Calculated properties

- Ga5Si11As4 [R3m]: r2SCAN meta-GGA volume 21.3 A^3/atom
- MgWP2 [P63/mmc]: r2SCAN meta-GGA ΔH_f -0.50 eV per atom
- RbPtAs [P213]: phonons alone in r2SCAN, at 300 K electronic mean free path ℓ at T = 300 K calculated with r²SCAN 9.8 nm
- Mg3Co(CN)3 [P63/m]: r2SCAN meta-GGA calculated VBM–CBM gap 0.61 eV